Calculated properties

Vacancy-assisted hafnium migration in ruthenium monoaluminide (RuAl) (space group Pm-3m, #221) (on Al's site, paired with a vacancy of Al, rich limits set by the pure elements or spontaneous vacancies, ignoring other compounds) was studied in RPBE on r2SCAN geometries (remark: the same calculation in r2SCAN missed its lab check; a structure wasn't relaxed in its final electronic state; the vacancy wasn't relaxed in its final electronic state; diffusion in real samples may be far faster), where its activation energy of diffusion with equilibrium vacancies, Ru-rich equals 5.36 eV and its activation energy of diffusion with equilibrium vacancies, Al-rich equals 6.63 eV.
Within PBEsol on r2SCAN geometries, vacancy-assisted osmium migration in rhodium aluminide (RhAl) (space group Pm-3m, #221) (starting from Os on Al's site and a vacancy of Al, whose lowest pair has Os moved to Rh's site, rich limits set by the pure elements or spontaneous vacancies, ignoring other compounds) (remark: the same calculation in r2SCAN missed its lab check; an upper bound; diffusion in real samples may be far faster) is found to have an activation energy of diffusion with equilibrium vacancies, Rh-rich of 1.93 eV and an activation energy of diffusion with equilibrium vacancies, Al-rich of 3.86 eV.
Within RPBE on r2SCAN geometries, vacancy-assisted germanium migration in Ru2Al3 intermetallic (space group I4/mmm, #139) (on Al's site, paired with a vacancy of Al, rich limits set by the pure elements or spontaneous vacancies, ignoring other compounds) (remark: the same calculation in r2SCAN missed its lab check; an upper bound; diffusion in real samples may be far faster) is found to have an activation energy of diffusion with equilibrium vacancies, Ru-rich of 2.50 eV and an activation energy of diffusion with equilibrium vacancies, Al-rich of 3.62 eV.
Within optB86b-vdW on r2SCAN geometries, vacancy-assisted iridium migration in zirconium monocarbide (ZrC) (space group Fm-3m, #225) (on Zr's site, paired with a vacancy of Zr, rich limits set by the pure elements or spontaneous vacancies, ignoring other compounds) (remark: the same calculation in r2SCAN missed its lab check; a lower path may be missing; diffusion in real samples may be far faster) is found to have an activation energy of diffusion with equilibrium vacancies, Zr-rich of 10.86 eV and an activation energy of diffusion with equilibrium vacancies, C-rich of 9.67 eV.
Within r2SCAN, vacancy-assisted vanadium migration in trinickel silicide (Ni3Si) (space group Pm-3m, #221) (on Ni's site, paired with a vacancy of Ni, rich limits set by the pure elements or spontaneous vacancies, ignoring other compounds) (remark: this method missed its lab check; an upper bound; diffusion in real samples may be far faster) is found to have an activation energy of diffusion with equilibrium vacancies, Ni-rich of 2.54 eV and an activation energy of diffusion with equilibrium vacancies, Si-rich of 1.96 eV.
Vacancy-assisted scandium migration in titanium disilicide (TiSi2) (space group Cmcm, #63) (on Ti's site, paired with a vacancy of Ti, axes a < c < b, rich limits set by the pure elements or spontaneous vacancies, ignoring other compounds) was studied in optB86b-vdW on r2SCAN geometries (remark: the same calculation in r2SCAN missed its lab check; an upper bound; diffusion in real samples may be far faster), where its activation energy of diffusion with equilibrium vacancies, Ti-rich equals 7.72 eV and its activation energy of diffusion with equilibrium vacancies, Si-rich equals 6.02 eV.
Fe migration by the vacancy mechanism in Nb4N3 (space group I4/mmm) (on Nb's site, paired with a vacancy of Nb, rich limits set by the pure elements or spontaneous vacancies, ignoring other compounds) was studied in PBEsol on r2SCAN geometries (remark: the same calculation in r2SCAN missed its lab check; diffusion in real samples may be far faster), where its activation energy of diffusion with equilibrium vacancies, Nb-rich equals 5.35 eV and its activation energy of diffusion with equilibrium vacancies, N-rich equals 3.32 eV.
Within RPBE on r2SCAN geometries, vacancy-assisted aluminum migration in vanadium mononitride (VN) (space group P-6m2, #187) (starting from Al on N's site and a vacancy of N, whose lowest pair has Al moved to V's site, rich limits set by the pure elements or spontaneous vacancies, ignoring other compounds) (remark: the same calculation in r2SCAN missed its lab check; a structure wasn't relaxed in its final electronic state; an upper bound; diffusion in real samples may be far faster) is found to have an activation energy of diffusion with equilibrium vacancies, V-rich of 3.16 eV and an activation energy of diffusion with equilibrium vacancies, N-rich of 5.10 eV.
Within optB86b-vdW on r2SCAN geometries, vacancy-assisted potassium migration in copper dialuminide (CuAl2) (space group I4/mcm, #140) (on Al's site, paired with a vacancy of Al, rich limits set by the pure elements or spontaneous vacancies, ignoring other compounds) (remark: the same calculation in r2SCAN missed its lab check; diffusion in real samples may be far faster) is found to have an activation energy of diffusion with equilibrium vacancies, Cu-rich of 1.64 eV and an activation energy of diffusion with equilibrium vacancies, Al-rich of 1.88 eV.
Within PBEsol on r2SCAN geometries, vacancy-assisted tungsten migration in aluminium (Al) (space group Fm-3m, #225) (on Al's site, paired with a vacancy of Al) (remark: the same calculation in r2SCAN missed its lab check on differences between solutes) is found to have a diffusion activation energy at the equilibrium vacancy concentration of 3.15 eV and a diffusion activation energy at constant vacancy concentration of 2.46 eV.
Within optB86b-vdW on r2SCAN geometries, vacancy-assisted yttrium migration in titanium aluminum nitride Ti2AlN (space group P63/mmc, #194) (on Al's site, paired with a vacancy of Al) (remark: the same calculation in r2SCAN missed its lab check; an upper bound; diffusion in real samples may be far faster) is found to have an equilibrium-vacancy diffusion activation energy with μ_Al set to bulk Al of 3.51 eV.
Within RPBE on r2SCAN geometries, vacancy-assisted bismuth migration in niobium metal (Nb) (space group Im-3m, #229) (on Nb's site, paired with a vacancy of Nb) (remark: the same calculation in r2SCAN missed its lab check on differences between solutes) is found to have a diffusion activation energy at the equilibrium vacancy concentration of 2.96 eV and a diffusion activation energy at constant vacancy concentration of 0.35 eV.